Simulation summary

| Compound | Space group | System | Theory | Remark | Work function [eV] |
|---|---|---|---|---|---|
| InCuAgHf | - | (110)-oriented film, roughly 14 Å in thickness, outermost Ag sites occupied by Pd | DFT (PBEsol) | - | 4.5 |
| (10-11) Sn$_{4}$ZnRh$_{2}$ surface | #166 | film thickness 7.4 Å | DFT (PBEsol) | - | 4.4 |
| ScPd2Cu | - | (100) film, about 10 Å thick ({110} on the underlying tetragonal axes), with Mn for the outermost Cu | DFT (r2SCAN) | - | 4.0 |
| (100) MnBaPF surface | #129 | film thickness 3.9 Å | DFT (r2SCAN) | doubtful | 2.8 |
| Ni3AgSn3 | Cm | (010) surface, 6.1 Å film | r2SCAN+rVV10 | - | 4.5 |
| (001) AlNiRu surface | #63 | film thickness 9.4 Å | DFT (LDA) | - | 4.9 |
| (11-20) V$_{2}$SiN$_{2}$S$_{2}$ surface | #187 | film thickness 4.5 Å | DFT (LDA) | - | 5.9 |
| (100) AgAu$_{2}$Mn surface | #119 | film thickness 8.0 Å | hybrid DFT (HSE06) | - | 4.4 |
| (001) AgYSi surface | #62 | film thickness 11.9 Å | v2-sregTM | - | 3.0 |
| (11-20) GaNaSi surface | #194 | film thickness 6.1 Å | r2SCAN+D3(BJ) | doubtful | 4.2 |
| Pd2Au3Sn2 | C2/m | (100) surface, 9.2 Å film | r2SCAN+SOC | - | 4.6 |
| (001) CuCo$_{4}$Se$_{8}$ surface | #216 | film thickness 4.9 Å | vdW-DF3-opt2 | - | 5.1 |
| CoPtNi5 | R3m | (11-20) surface, 6.4 Å film | DFT (PBEsol) | - | 4.8 |
| MoV$_{6}$ | - | (100)-oriented film, slab thickness ca. 9 Å, Miller indices {332} in the underlying cubic lattice, Nb substitution at the outermost V positions | DFT (PBEsol) | - | 3.7 |
| (001) Ti$_{3}$SiC surface | #62 | film thickness 17.6 Å | r2SCAN+D3(BJ)-ATM | - | 4.0 |
| (11-20) GaCu$_{2}$NiSc$_{4}$ surface | #166 | film thickness 11.4 Å | DFT (r2SCAN) | - | 3.6 |
| (010) Ni$_{4}$PtFe$_{2}$ surface | #8 | film thickness 6.4 Å | DFT (PBEsol) | - | 4.6 |
| (100) RhLaMgSi$_{2}$ surface | #119 | film thickness 10.3 Å | HISS | - | 3.7 |
| (010) Au$_{2}$GeBi$_{2}$ surface | #2 | film thickness 6.0 Å | hybrid DFT (HSE06) | - | 4.3 |
| (0001) Bi$_{3}$Mn$_{2}$ surface | #167 | film thickness 8.7 Å | DFT (PBEsol) | - | 3.9 |
| Ru$_{3}$Ta | - | (0001)-oriented film, roughly 9 Å in thickness, outermost Ru sites occupied by Rh | DFT (r2SCAN) | - | 4.4 |
| AlGa$_{2}$Ru$_{3}$ | - | (010)-oriented film, slab thickness ca. 13 Å, Miller indices {110} in the underlying cubic lattice, In substitution at the outermost Ga positions | WC | - | 4.2 |
| Pt2AgCu4 | R3m | (11-20) surface, 5.4 Å film | r2SCAN+D3(BJ) | - | 4.5 |
| Pt5Ni7 | C2/m | (001) surface, 5.5 Å film | HISS | doubtful: the cells may be in different spin or electronic states, so their differences needn't come from the stated change | 4.7 |
| (100) HfGe$_{2}$BiO$_{8}$ surface | #119 | film thickness 3.4 Å | HSEsol | doubtful | 7.6 |
| (110) Au$_{2}$La surface | #74 | film thickness 3.9 Å | hybrid DFT (HSE06) | - | 3.2 |
| (101) VNb$_{4}$Ge$_{3}$ surface | #140 | film thickness 11.2 Å | DFT (r2SCAN) | - | 4.1 |
| PtSn$_{2}$Hf$_{2}$Se$_{10}$ | - | $\mathrm{As_{Se}}$ defect (site 3 of 10) in a sheet, doped with 5% arsenic | HSE12 | - | 6.1 |
| (0001) Rh$_{2}$Ir$_{7}$ surface | #162 | film thickness 13.2 Å | DFT (r2SCAN) | - | 5.5 |
| (100) Al$_{4}$FeSc$_{2}$Ge$_{2}$ surface | #139 | film thickness 8.0 Å | DFT (PBEsol) | - | 4.2 |
| NbMoVS$_{6}$ | - | 2D form | N12 | - | 5.8 |
| (001) CrZr$_{2}$N$_{3}$ surface | #71 | film thickness 9.3 Å | optPBE-vdW | - | 3.5 |